Computed values

Compound; Space group; System; Functional; Remark; Result
amorphous In-Zn oxide (In:Zn = 1:3); -; "Zn atom (bonded to 4 O; 2.79 Å from the defect) at an O vacancy (charge +2; the missing O was bonded to 4 Zn; nearest metals Zn at 1.5 Å, Zn at 1.9 Å, Zn at 2.8 Å, Zn at 2.9 Å and Zn at 3.0 Å)"; LAK on r²SCAN geometries; "such values missed their lab check; a learned potential made the glass; includes a lasting rearrangement of the glass"; quadrupole coupling C_Q of ⁶⁷Zn 25.8 MHz
rutile TiO2 with 1 S for O in 16 formula units; -; stress-free, space group Fmm2; PBEsol; "not checked against measurements; the rutile cell can't hold a distortion that may lower it"; "lowest zone-center optical phonon (48-atom cell, no LO-TO splitting) 36 cm-1; highest zone-center optical phonon (48-atom cell, no LO-TO splitting) 807 cm-1"
ordered In0.75Al0.25As; P-43m; Ir substitutional on Al, atomically ordered alloy; DD-RSH-CAM; -; emission width at 300 K (hole capture at charge 0) 0.21 eV
sublimation 1/2 Ga2(C12H27O4Si)2(Me)4(s) → GaC14H33O4Si(g) (C12H27O4Si has SMILES CC(C)(C)O[Si]([O-])(OC(C)(C)C)OC(C)(C)C); -; molecular crystal, space group Pnn2, 2 formula units per primitive cell, hypothetical packing copied from the Al analogue; r²SCAN-D4//rev-vdW-DF2; the same calculation in rev-vdW-DF2 missed its lab check on differences between like compounds; "static sublimation energy (no vibrations) 148.0 kJ/mol; sublimation enthalpy at 298 K (estimated as the static energy minus 2RT) 143.0 kJ/mol"
monoclinic ZrO2; -; complex of a Ta substitutional on Zr and a La substitutional on Zr, charge +1, spin 1/2, about C1 symmetry, nucleus: Zr with 7 O at 2.01 to 2.71 Å, 2.71 Å from the atom with the most spin; r²SCAN on HSE06 geometries; a lower, rearranged state exists; net spin on the atom (in its Voronoi cell) -0.011 electrons
amorphous Ga-Zn oxide (Ga:Zn = 5:1); -; "Ga atom (with a share of the trapped electrons; neighbours O at 1.89, 1.89 and 1.91 Å; nearest metal Ga at 2.41 Å; 1.41 Å from the defect) at an O vacancy (charge 0; the missing O was bonded to 3 Ga and 1 Zn; nearest metals Ga at 1.4 Å, Ga at 1.8 Å, Zn at 2.6 Å, Ga at 2.8 Å and Ga at 3.5 Å)"; r2SCAN; "a learned potential made the glass; includes a lasting rearrangement of the glass"; gain of s electrons in the atom's sphere (relative to the same atom without the defect) 0.07
a regular Si-Si bond with added H and F near the interface of SiO2 on Si0.75Ge0.25(001) strained to Si; -; 1.6 Å into the Si0.75Ge0.25 from interface 1; HSE06; "one site in one model; one charge is only metastable; its depth differs with its charge; this method missed its lab check"; transition level above valence band of Si0.75Ge0.25 (+1/0) -0.53 eV
hydrolysis of the Al–As bond in the AlAs cluster model Al(OH)2(H2O)-AsH2 by H2O in aqueous solution; -; pure-water hydrolysis, 3 explicit water molecules added; r²SCAN-D4/SMD//B3LYP-D4; "this method missed its lab check; the metal has fewer neighbors than in many solids, so may react far more easily than its film; the metal may hold too few waters; ωB97M-V's barriers on metals are below measured ones"; "Gibbs energy barrier at 25 °C (largest rise from the reactants or any minimum reached first) 35.2 kJ/mol; log10 of the Eyring rate per bond in s⁻¹ (25 °C, in pure water) 6.6"
bare α-Al2O3(0001); -; reaction Al* + GeCl4(g) → [1 Ge in Al's place, with 1 Cl adsorbed]* + AlCl3(g) at a top Al atom (originally bonded to 3 O), 1.37 nm² cell; HSE06-D3(BJ)//r²SCAN+rVV10; not checked against measurements; reaction energy of the conversion -0.36 eV
H/GaN(0001); -; neutral P atom on N's site, H coverage of 3/4 monolayer, surface supercell of 1.05 nm²; rev-vdW-DF2//r²SCAN+rVV10; r2SCAN+rVV10 missed its lab check; segregation energy from the sixth atomic layer to the second atomic layer (negative if favourable) -1.07 eV
I2/D0_23-ZrAl3(110) (Al-terminated); -; -; optB88-vdW//rev-vdW-DF2; "the same calculation in rev-vdW-DF2 missed its lab check; some starts fell apart, so it may be short-lived"; "adsorption energy (negative if bound) -1.59 eV; formation energy (against HI(g) and H2(g)) -1.63 eV"
amorphous In-Ga mixed oxide with a molar In-to-Ga ratio of 1:5; -; "Ga atom (bonded to 4 O; 3.33 Å from the defect) at an O vacancy (charge 0; the missing O was bonded to 1 In and 2 Ga; nearest metals Ga at 1.4 Å, In at 2.0 Å, Ga at 2.7 Å, Ga at 2.9 Å and Ga at 3.3 Å)"; r2SCAN; "such values missed their lab check; a learned potential made the glass"; "quadrupole coupling C_Q of ⁷¹Ga -19.6 MHz; field-gradient asymmetry η 0.65"
aqueous equilibrium [MoO3(OH)]⁻ + C4H6O5 ⇌ [MoO2(C4H4O5)(OH)(H2O)]⁻; -; ligand, in any protonation state: L-malate; r²SCAN-D4/SMD//B3LYP-D4 with no outer waters; not checked against measurements, and ωB97M-V/SMD's mean absolute error on binding constants is 9.3 log units; log10 of the equilibrium constant at 25 °C 4.0
reaction of SiBr3NH2 with NH3 to form SiBr2(NH2)2 and HBr in the gas phase; -; -; PBE0-D3(BJ)//ωB97X-D3(BJ); "the same calculation in ωB97M-V missed its lab check on activation energies; the saddle lies below the separated products"; activation enthalpy at 298 K (from separated reactants, singlet path) 7.4 kJ/mol
Si adatom on Ni/Si-terminated δ-Ni2Si(101); -; unreconstructed, termination with the lowest surface energy; r²SCAN + transition-state theory with r²SCAN vibrations; this method missed its lab check on pure metals' adatoms; "log10 of the defect's own diffusion coefficient in cm²/s at 300 °C (along [010]) -9.3; log10 of the surface mass-transport diffusivity δD in cm³/s at 100 °C (along [010], stoichiometric crystal) -25.0; log10 of the surface mass-transport diffusivity δD in cm³/s at 300 °C (along [010], stoichiometric crystal) -20.1; log10 of the surface mass-transport diffusivity δD in cm³/s at 400 °C (along [010], stoichiometric crystal) -18.7"
gas-phase adduct of Nb(OH)2F3 with H2O preceding protonolysis to Nb(OH)3F2 and HF; -; singlet state; ωB97X-D3(BJ); -; "entropy at 298 K and 1 bar relative to the separated reactants -138.9 J/(mol K); total Hirshfeld charge on the first reactant's atoms -0.19 e"
amorphous In-Ga oxide (In:Ga = 1:1); -; "In atom (with a share of the trapped electrons; neighbours O at 2.17, 2.18, 2.18 and 2.24 Å; nearest metal Ga at 3.09 Å; 1.96 Å from the defect) at an O vacancy (charge 0; the missing O was bonded to 3 In and 1 Ga; nearest metals Ga at 1.5 Å, In at 2.0 Å, In at 2.4 Å, In at 2.5 Å and Ga at 3.5 Å)"; HSE06 ΔSCF on r²SCAN geometries; "not checked against measurements; a learned potential made the glass"; core-level In 3d binding-energy shift (relative to its element's mean in the defect-free film) -0.38 eV
clean RuAl(110) surface; -; ordered monolayer of the phosphonic acid C11H26NO3P (R-PO(OH)2 → RPO3H* + ½ H2, R = 11-aminoundecyl), Γ = 3.19 molecules nm⁻², 2/cell; optB88-vdW on rev-vdW-DF2 geometries; "not checked against measurements; r2SCAN+rVV10's magnetism here may be an artefact"; reaction energy per molecule (from the uncoated surface and the gas, negative if favourable) -3.45 eV
Pd2Si; P-62m; dissolved Co, rich limits set by the pure elements or spontaneous vacancies, ignoring other compounds; PBEsol on r²SCAN geometries; "the same calculation in r2SCAN missed its lab check; this route is in doubt"; "equilibrium activation energy of diffusion by Pd vacancies, from its most stable site (Pd-rich) 3.35 eV; equilibrium activation energy of diffusion by Pd vacancies, from its most stable site (Si-rich) 2.19 eV"
amorphous In-Zn mixed oxide with a molar In-to-Zn ratio of 2:1; -; "O atom (bonded to 3 In and 1 Zn; 3.90 Å from the defect) at an O vacancy holding one H (charge +1; as H on metal; the missing O was bonded to 4 In; nearest metals In at 2.1 Å, In at 2.2 Å, In at 2.4 Å, In at 2.8 Å and Zn at 3.7 Å)"; HSE06 on r²SCAN geometries; "such values missed their lab check; a learned potential made the glass; the structure isn't a minimum in HSE06; the sign means little, as η is near 1"; quadrupole coupling C_Q of ¹⁷O -3.43 MHz
a Ga vacancy near the interface of Al2O3 on As-terminated In0.5Ga0.5As(001); -; 5.4 Å into the In0.5Ga0.5As from interface 1, the upper As-terminated (001) face of In0.5Ga0.5As against Al2O3; HISS; "one site in one model; a metastable level in HSE06; the same calculation in HSE06 missed its lab check"; "transition level above valence band of In0.5Ga0.5As (-1/-2) 0.70 eV; transition level above valence band of In0.5Ga0.5As (-2/-3) 0.74 eV"
the aqueous cleavage of the Si-H bond of SiH(SiH3)2-H (a cluster model of silicon) by OH⁻; -; 2 further explicit waters, etchant at 1 mol/L, associative path; LC-ωPBE-D3(BJ)/SMD//B3LYP-D4; "this method missed its lab check; rough, as its top isn't a saddle"; "Gibbs energy barrier at 25 °C (largest rise from the reactants or any minimum reached first) 58.3 kJ/mol; log10 of the Eyring rate per bond in s⁻¹ (25 °C, 1 mol/L of etchant) 2.6"
W vacancy near the interface of amorphous HfO2 on monolayer WS2; -; depth 3.1 Å in the WS2 monolayer from interface 2, 6 S neighbours; r²SCAN+rVV10; "one site in one model; a metastable level in HSE06; not converged with the cell's size; the same calculation in HSE06 missed its lab check"; transition level above valence band of monolayer WS2 (+2/0) 0.34 eV
4H-SiC; P6_3mc; Ir substitutional on C, polytype 4H, cubic (k) C lattice site, charge state q = +1; r²SCAN + T-matrix; "not checked against measurements; the defect's scattering is probably a little low; a charged defect's resonance can depend on the cell's size"; lowest resonant phonon-scattering frequency (sharp or broad, from the scattering phase shifts) 2.3 THz